Computed values

## monoclinic HfO2 (P21/c), Pd on Hf's site, net spin 1 μB at charge -1 and 0 μB at charge -2, in a metastable form at charge -2
DD-r2SCAN results
remark: a lower electronic state was found; the host also self-traps holes; such values missed their lab check
emission linewidth at 0 K for hole capture by the -2 charge state: 0.52 eV

## beta-Si3N4 (P63/m), S on N's site, on the N site with 3 Si neighbours at a mean 1.74 Å, net spin 1 μB at charge -2 and 0 μB at charge -3, in a metastable form at charge -3
r2SCAN results
remark: it has rearranged away from the named sites; one charge is never the lowest (negative U); such values missed their lab check
emission linewidth at 0 K for hole capture by the -3 charge state: 0.54 eV

## hexagonal GaN, point defect N_Ga, total spin moment of 0 μB in the +2 charge state and 1 μB in the +1 charge state, with a metastable structure in the +1 charge state
DD-r2SCAN results
remark: a lower electronic state was found; such values missed their lab check
photoluminescence linewidth at 0 K for recombination of a conduction-band electron with the defect in charge state +2: 0.41 eV

## zincblende SiGe, point defect V_Si, chemically ordered alloy, total spin moment of 3 μ_B in the -1 charge state and 2 μ_B in the -2 charge state
HISS results
remark: the spin is unsure; such values missed their lab check
emission linewidth at 0 K for hole capture by the -2 charge state: 0.12 eV

## alpha-quartz SiO₂, point defect Br_O, total magnetic moment 1 μB for q = 0 and 0 μB for q = -1
DD-r2SCAN results
remark: such values missed their lab check
photoluminescence linewidth at 0 K for recombination of a conduction-band electron with the defect in charge state 0: 0.53 eV
emission linewidth at 0 K for hole capture by the -1 charge state: 0.68 eV

## 4H-SiC, point defect Ni_Si, at the h site of Si, total magnetic moment 3 μ_B for q = -1 and 2 μ_B for q = -2
DD-r2SCAN results
remark: such values missed their lab check
photoluminescence linewidth at 0 K for recombination of a conduction-band electron with the defect in charge state -1: 0.37 eV
emission linewidth at 0 K for hole capture by the -2 charge state: 0.36 eV

## InGaZnO₄ (P2/m), N_O–V_O complex, ordered-cation model, O site with local environment Ga×2, Zn×2, mean 1.99 Å, and O site with local environment Ga×2, Zn×2, mean 1.99 Å, N↑ − N↓ equivalent to 1 μB at q = +2 and 0 μB at q = +1, q = +2 not in its lowest-energy configuration but a metastable one
DD-r2SCAN results
remark: the pair isn't bound at some charges; such values missed their lab check
photoluminescence linewidth at 0 K for recombination of a conduction-band electron with the defect in charge state +2: 0.50 eV

## diamond cubic Si, point defect Fe_Si, total magnetic moment 4 μB for q = 0 and 5 μB for q = -1
DD-r2SCAN results
remark: the spin is unsure; such values missed their lab check
photoluminescence linewidth at 0 K for recombination of a conduction-band electron with the defect in charge state 0: 0.10 eV
emission linewidth at 0 K for hole capture by the -1 charge state: 0.09 eV

## monoclinic Ga₂O₃, point defect Fe_Ga, Ga site in a shell of 6 O, mean radius 2.00 Å, charge states 0 and -1 with net moments of 5 μB and 4 μB respectively
r2SCAN results
remark: one charge would lose its carrier to a band; the host also self-traps holes; this level is far from its measurements; such values missed their lab check
emission linewidth at 0 K for hole capture by the -1 charge state: 0.53 eV

## wurtzite AlN (P63mc), N on Al's site, net spin 0 μB at charge 0 and 1 μB at charge -1, in a metastable form at charge -1
DD-r2SCAN results
remark: a lower electronic state was found; such values missed their lab check
photoluminescence linewidth at 0 K for recombination of a conduction-band electron with the defect in charge state 0: 0.51 eV
emission linewidth at 0 K for hole capture by the -1 charge state: 0.43 eV

## monoclinic ZrO₂ (P2₁/c), point defect Rh_Zr, total spin moment of 1 μB in the -4 charge state and 0 μB in the -5 charge state, with a metastable structure in the -5 charge state
r2SCAN results
remark: one charge is never the lowest (negative U); it has rearranged away from the named sites; one vibration describes it poorly; one charge would lose its carrier to a band; the host also self-traps holes; such values missed their lab check
emission linewidth at 0 K for hole capture by the -5 charge state: 0.40 eV

## bixbyite In₂O₃, point defect P_O, total magnetic moment 1 μB for q = +2 and 0 μB for q = +1
HSE06 results
remark: it has rearranged away from the named sites; one charge is never the lowest (negative U); the host also self-traps holes; such values missed their lab check
emission linewidth at 0 K for hole capture by the +1 charge state: 0.41 eV